Calculated properties

[HSE06] K3Ge(OH)S3·H2O [P-1], N-for-O substitution, 2i position, fractional coordinates 0.46, 0.51, 0.21: (1+/1−) thermodynamic transition level above the valence band edge = 1.90 eV, (1+/1−) thermodynamic transition level below the conduction band edge = 2.37 eV